Simulation summary

[DFT (PBEsol)] BaCa₂Ta₃O₉ (P-3m1, No. 164) (remark: doubtful: the cell and its end members may not have kept one structure): mixing enthalpy with respect to Pm-3m BaTaO₃ and Pm-3m CaTaO₃ = 1.131 meV per atom
[DFT (PBEsol)] CuAuIn₂ (Cmmm, No. 65): formation energy from the elements = 0.0 eV atom⁻¹